r2SCAN gives a vacancy of Al in rhombohedral LaAlO3 (space group R-3c) (charge -3) (remark: such values missed their lab check, which had only other elements) an initial-state La 3d binding-energy shift from the perfect crystal (mean over 8 atoms 3.1 Å from the defect's centre) of -0.42 eV and an initial-state Al 2p binding-energy shift from the perfect crystal (mean over 3 atoms 3.8 Å from the defect's centre) of -0.56 eV.